formula & space group & system & measured & theory & remark & result \\
\hline
Rb2CaMgF6 & Fm-3m & at 1.5 GPa & - & DFT-PBEsol & - & calculated energy band gap 7.0 eV \\
PtIr2Cu3 & P-6m2 & +0.75% biaxial strain in the (0001) plane & - & DFT-r2SCAN & - & cell volume per atom 13 A^3/atom \\
MgTiPdIn & P4mm & - & - & HSEsol & - & calculated energy band gap 0.0 eV \\
Si₂GeSn & P3m1 & under biaxial strain of -1% in the (101̄0) plane & - & WC & doubtful: the average over energy may be far from the value at the Fermi level itself, and can even change the other way & D(E) averaged from about 0.2 eV below to about 0.2 eV above E_F 0.141 states/eV per atom \\
SnPtSe4 & P2/m & - & - & DFT-r2SCAN & - & enthalpy of formation -0.2 eV per atom \\
HfTaPd10 & C2/m & - & - & DFT-r2SCAN & - & D(E) averaged from about 0.4 eV below to about 0.4 eV above E_F 0.458 states/eV per atom; ω_max(Γ) of the simulation cell 220.2 cm⁻¹; alloy formation enthalpy from the Cmmm parent compounds TaPd₅ and HfPd₅ -1.934 meV atom⁻¹ \\
NiAu₃ & P6₃/mmc & - & - & vdW-DF-C09 & - & cell volume per atom 16 A^3/atom \\
MgTaVO₂F₈ & Cm & - & - & PET-OMat-S+D3(BJ) (machine-learned potential) & - & bulk modulus B_0 27 GPa \\
Ag₇Sn & Fm3̄m & +1.5% biaxial strain in (111), no Poisson relaxation & - & DFT-HSE06 & - & D(E) averaged from about 0.2 eV below to about 0.2 eV above E_F 0.266 states/eV per atom; elastic strain energy 4.645 meV atom⁻¹; average in-plane normal stress (+ tensile, − compressive) 2.564 GPa \\
GaAl₂P₃ & I4̄m2 & under biaxial strain of -1% in the (001) plane & - & GFN1-xTB (tight binding) & - & elastic strain energy 1.404 meV atom⁻¹; average in-plane normal stress (+ tensile, − compressive) -1.060 GPa \\
TiIrPtNi & Pmmm & - & - & DFT-HSE06 & - & D(E) averaged from about 0.2 eV below to about 0.2 eV above E_F 0.546 states/eV per atom; avg. Fermi velocity v_F 3.789 10⁵ m/s; arithmetic mean of the Voigt and Reuss shear moduli 136.5 GPa; isotropic Young's modulus in the Voigt–Reuss–Hill (VRH) scheme 350.0 GPa; ν_VRH 0.282; isotropic aggregate V_P 5.444 km s⁻¹ \\
Sn₃Ge₂C & I4̄m2 & - & - & PET-OMAD-S (machine-learned potential) & - & min. optical phonon freq. at Γ (imag. as negative) 43.92 cm⁻¹ \\
CaCu₂Sn₂ & C2/m & - & - & OFR2 & - & D(E) averaged from about 0.2 eV below to about 0.2 eV above E_F 0.367 states/eV per atom \\
Co₂Al₂Ge & P3̄m1 & - & - & DFT-PBEsol & - & cell volume per atom 13 A^3/atom \\
Sr₃SSe₂ & P3̄m1 & +1% uniaxial strain parallel to [11̄00] & - & DFT-HSE06 & without LO-TO splitting & maximum zone-center phonon frequency (no LO-TO splitting) 232 cm⁻¹ \\
Ga₃AlAs₂Sb₂ & R3m & -1% uniaxial strain parallel to [11̄00] & - & DFT-r2SCAN & - & elastic strain energy 0.756 meV atom⁻¹; applied uniaxial stress (σ > 0 for tension) -0.955 GPa \\
CuC2N3 & Cmcm & -1% biaxial strain in the (010) plane & - & HSE06+D3 & - & calculated E_g^dir 4.112 eV; elastic strain energy 0.467 meV atom⁻¹; average in-plane normal stress (+ tensile, − compressive) -0.457 GPa \\
Zn₂ScNO₂ & Cmc2₁ & - & - & DFT-r2SCAN & - & min. optical phonon freq. at Γ (imag. as negative) 121.3 cm⁻¹ \\
Zn₂SeTe & R3̄m & - & - & DFT-PBEsol & without LO-TO splitting & maximum zone-center phonon frequency (no LO-TO splitting) 168 cm⁻¹ \\
Sc₃Tl₂InTe₆ & C2/m & - & - & DFT-PBEsol & - & cell volume per atom 30 A^3/atom \\
SnSTe & I2₁2₁2₁ & -2% uniaxial strain parallel to [100] & - & SevenNet-l3i5+D3(BJ) (machine-learned potential) & doubtful: it relaxed to a cell whose proportions differ from the given one's by over 8%; without LO-TO splitting & maximum zone-center phonon frequency (no LO-TO splitting) 294 cm⁻¹ \\
Mg₂SiO₄ & P3̄m1 & under biaxial strain of +1% in the (0001) plane & - & DFT-r2SCAN & - & ε_⊥ (normal to the (0001) plane) -0.360 % \\
LaAu₄Ag₂ & I4/mmm & - & - & SG4 & - & cell volume per atom 19 A^3/atom \\
Bi₂O₂Te & I4/mmm & uniaxial ε_[001] = +3%, ε_⊥ = 0 & - & r2SCAN+D3(BJ) & - & D(E) averaged from about 0.2 eV below to about 0.2 eV above E_F 0.046 states/eV per atom; elastic strain energy 5.969 meV atom⁻¹; applied uniaxial stress (σ > 0 for tension) 3.105 GPa \\
ZrAlB₄ & Pmmm & superlattice with 1/1 periodicity & - & MS-PBEl & - & enthalpy of formation -0.5 eV per atom \\
ScTi₂Ga₄ & I4/mmm & - & - & AM05 & - & cell volume per atom 16 A^3/atom \\
CaZr₂Ir₂ & I4/mmm & under biaxial strain of -1.5% in the (001) plane & - & rev-vdW-DF2 & - & calculated energy band gap 0.0 eV \\
Sn₂Se₃ & R3̄m & - & - & DFT-HSE06 & - & D(E) averaged from about 0.2 eV below to about 0.2 eV above E_F 0.281 states/eV per atom \\
D1a WNi₄ & - & - & - & rVV10 & - & D(E) averaged from about 0.4 eV below to about 0.4 eV above E_F 1.008 states/eV per atom \\
BaSrAg2S2Se & Cm & at 1 GPa & - & HSE12 & - & calculated E_g^dir 2.296 eV \\
WO3 & P-421m & +0.75% biaxial strain in the (001) plane & - & DFT-HSE06 & - & min. optical phonon freq. at Γ (imag. as negative) 54.94 cm⁻¹ \\
ilmenite CdSnO₃ & - & +1.5% uniaxial strain parallel to [112̄0] & unstrained CdSnO3 (ilmenite, R-3): band gap = 3.07 eV & r2SCAN+D3(BJ) & - & calculated energy band gap 1.8 eV \\